Calculated properties

With spin-polarized r2SCAN+rVV10 on geometries relaxed without spin, we obtain for ferroelectric t-PbZr0.5Ti0.5O3(001) (P4mm) between (001)-oriented vanadium plates with no voltage across them (16 cation planes thick, ending in (Zr,Ti)O2 below and PbO above, ordered alloy, bcc V strained to fit the film, single domain, polarized away from the top interface) (remark: the same calculation in HSE06 missed its lab check; the electrode is strained by up to 5.3%; an interface reacted; carriers spilled into the film in r2SCAN+rVV10, so barriers and fields reflect a pinned band edge, not the interface) an electron barrier Φe at the interface with negative bound polarization charge of 1.21 eV, an n-type Schottky barrier with polarisation pointing towards the interface of -0.31 eV, a depth of the valence-band maximum below the electrode Fermi level (P away from the interface) of 1.62 eV and a hole Schottky barrier height with polarization pointing toward the interface of 3.14 eV.
Calculations on t-PbZr0.5Ti0.5O3(001) (space group P4mm) between Rh-terminated RhAl(001) electrodes in short circuit (17 cation planes thick, ending in (Zr,Ti)O2, ordered alloy, CsCl-type RhAl strained to fit the film, abrupt single-domain model) with r2SCAN+rVV10 (remark: the same calculation in HSE06 missed its lab check; the electrode is strained by up to 5.2%; carriers spilled into the film in r2SCAN+rVV10, so barriers and fields reflect a pinned band edge, not the interface) yield an electron barrier Φe at the interface with negative bound polarization charge of 1.36 eV, an n-type Schottky barrier with polarisation pointing towards the interface of -0.11 eV, a depth of the valence-band maximum below the electrode Fermi level (P away from the interface) of 1.47 eV and a hole Schottky barrier height with polarization pointing toward the interface of 2.94 eV.
With LDA on r2SCAN+rVV10 geometries, we obtain for the SrVO3(001)/BaTiO3(001)/SrRuO3(001) stack, listed top to bottom, with both electrodes SrO-terminated and tetragonal P4mm BaTiO3, short-circuited (17 cation planes thick, ending in TiO2, cubic perovskite SrRuO3 and cubic perovskite SrVO3 strained to fit the film, abrupt single-domain model, polarized away from the top interface) (remark: the same calculation in HSE06 missed its lab check; sensitive to spin; a band edge is near the Fermi level in r2SCAN+rVV10, so carriers may spill into the film) an electron barrier Φe at the interface with negative bound polarization charge of 0.37 eV, an n-type Schottky barrier with polarisation pointing towards the interface of -0.01 eV, a depth of the valence-band maximum below the electrode Fermi level (P away from the interface) of 1.40 eV and a hole Schottky barrier height with polarization pointing toward the interface of 1.78 eV.
With PBEsol on r2SCAN+rVV10 geometries, we obtain for a shorted capacitor of polar (Pca21) Hf0.5Zr0.5O2 (001) between N-ended HfN(111) electrodes (8 cation planes thick, ordered alloy, rock-salt HfN strained to fit the film, abrupt single-domain model, polarization counted from cubic fluorite) (remark: the same calculation in HSE06 missed its lab check; the electrode is strained by up to 5.3%; an electrode reconstructed; sensitive to spin) an electron barrier Φe at the interface with negative bound polarization charge of 1.12 eV, an n-type Schottky barrier with polarisation pointing towards the interface of 0.48 eV, a depth of the valence-band maximum below the electrode Fermi level (P away from the interface) of 2.89 eV and a hole Schottky barrier height with polarization pointing toward the interface of 3.53 eV.
With RPBE on r2SCAN+rVV10 geometries, we obtain for (0001)-oriented wurtzite Ga0.67Sc0.33N between short-circuited hafnium-terminated HfN(111) electrodes (8 cation layers thick, ordered alloy with zigzag minority-cation chains, rock-salt HfN strained to match the film, single domain) (remark: the same calculation in HSE06 missed its lab check; an interface reacted; sensitive to the k-mesh) an electron barrier Φe at the interface with negative bound polarization charge of 1.24 eV, an n-type Schottky barrier with polarisation pointing towards the interface of 0.98 eV, a depth of the valence-band maximum below the electrode Fermi level (P away from the interface) of 1.89 eV and a hole Schottky barrier height with polarization pointing toward the interface of 2.15 eV.
With PBEsol with a finer k-mesh on r2SCAN+rVV10 geometries, we obtain for an orthorhombic (Pca2_1) Hf0.5Zr0.5O2(001) ferroelectric capacitor with N-terminated TiN(111) electrodes at zero bias (N = 8 cation planes, ordered alloy, strained rock-salt TiN fitted to the film, atomically sharp single-domain model, polarization referenced to cubic fluorite, 1/2 O removed for every outermost cation at the top interface, polarization directed toward the top interface) (remark: the same calculation in HSE06 missed its lab check; an electrode reconstructed) an electron barrier Φe at the interface with negative bound polarization charge of 2.25 eV, an n-type Schottky barrier with polarisation pointing towards the interface of 2.44 eV, a depth of the valence-band maximum below the electrode Fermi level (P away from the interface) of 1.82 eV and a hole Schottky barrier height with polarization pointing toward the interface of 1.63 eV.
Calculations on (0001)-oriented wurtzite Al0.67Sc0.33N between short-circuited titanium-terminated TiN(111) electrodes (8 cation planes thick, ordered alloy with zigzag chains of the rarer cation, rock-salt TiN strained to fit the film, single domain, with Si in place of all the outermost cations at its top interface, polarized away from the top interface) with PBEsol with a finer k-mesh on r2SCAN+rVV10 geometries (remark: the same calculation in HSE06 missed its lab check; the electrode is strained by up to 5.6%; an interface reacted; carriers spilled into the film in r2SCAN+rVV10, so barriers and fields reflect a pinned band edge, not the interface) yield an electron barrier Φe at the interface with negative bound polarization charge of -0.46 eV, an n-type Schottky barrier with polarisation pointing towards the interface of 1.63 eV, a depth of the valence-band maximum below the electrode Fermi level (P away from the interface) of 3.50 eV and a hole Schottky barrier height with polarization pointing toward the interface of 1.41 eV.
With PBEsol with a finer k-mesh on r2SCAN+rVV10 geometries, we obtain for a shorted capacitor of wurtzite Zn0.67Mg0.33O (0001) between Hf(0001) electrodes (8 cation planes thick, ordered alloy with zigzag chains of the rarer cation, hcp Hf strained to fit the film, single domain) (remark: the same calculation in HSE06 missed its lab check; an interface reacted; a band edge is near the Fermi level in r2SCAN+rVV10, so carriers may spill into the film) an electron barrier Φe at the interface with negative bound polarization charge of -0.53 eV, an n-type Schottky barrier with polarisation pointing towards the interface of -0.45 eV, a depth of the valence-band maximum below the electrode Fermi level (P away from the interface) of 2.14 eV and a hole Schottky barrier height with polarization pointing toward the interface of 2.07 eV.
With PBEsol on r2SCAN+rVV10 geometries, we obtain for a polar orthorhombic HfO2(111) thin film (space group Pca2_1) with vanadium (111) top and bottom electrodes shorted together (monodomain film of 6 cation layers, body-centered cubic vanadium strained to match it, abrupt interfaces, cubic fluorite as the nonpolar reference) (remark: the same calculation in HSE06 missed its lab check; an electrode reconstructed) an electron barrier Φe at the interface with negative bound polarization charge of 1.12 eV, an n-type Schottky barrier with polarisation pointing towards the interface of 1.27 eV, a depth of the valence-band maximum below the electrode Fermi level (P away from the interface) of 3.24 eV and a hole Schottky barrier height with polarization pointing toward the interface of 3.09 eV.
Calculations on a wurtzite Al0.75Y0.25N(0001) capacitor with short-circuited W(110) electrodes (8 layers of cations, ordered alloy, minority-cation zigzag chains, bcc W electrode at the film's in-plane lattice constant, monodomain) with spin-polarized r2SCAN+rVV10 on geometries relaxed without spin (remark: the same calculation in HSE06 missed its lab check; the electrode is strained by up to 5.4%; an interface reacted) yield an electron barrier Φe at the interface with negative bound polarization charge of 0.77 eV, an n-type Schottky barrier with polarisation pointing towards the interface of 1.62 eV, a depth of the valence-band maximum below the electrode Fermi level (P away from the interface) of 2.53 eV and a hole Schottky barrier height with polarization pointing toward the interface of 1.67 eV.
Calculations on a wurtzite Al0.67Sc0.33N(0001) capacitor with short-circuited Mo(110) electrodes (8 cation planes thick, ordered alloy with zigzag chains of the rarer cation, bcc Mo strained to fit the film, abrupt single-domain model, with Hf in place of all the outermost cations at its top interface, polarized toward the top interface) with LDA on r2SCAN+rVV10 geometries (remark: the same calculation in HSE06 missed its lab check) yield an electron barrier Φe at the interface with negative bound polarization charge of 0.62 eV, an n-type Schottky barrier with polarisation pointing towards the interface of 0.72 eV, a depth of the valence-band maximum below the electrode Fermi level (P away from the interface) of 2.07 eV and a hole Schottky barrier height with polarization pointing toward the interface of 1.97 eV.
With RPBE on r2SCAN+rVV10 geometries, we obtain for t-PbZr0.5Ti0.5O3(001) (space group P4mm) between Ni-terminated NiAl(001) electrodes in short circuit (16 cation planes thick, ending in (Zr,Ti)O2 below and PbO above, ordered alloy, CsCl-type NiAl strained to fit the film, abrupt single-domain model, polarized away from the top interface) (remark: the same calculation in HSE06 missed its lab check; carriers spilled into the film in r2SCAN+rVV10, so barriers and fields reflect a pinned band edge, not the interface) an electron barrier Φe at the interface with negative bound polarization charge of 1.47 eV, an n-type Schottky barrier with polarisation pointing towards the interface of -0.19 eV, a depth of the valence-band maximum below the electrode Fermi level (P away from the interface) of 1.05 eV and a hole Schottky barrier height with polarization pointing toward the interface of 2.71 eV.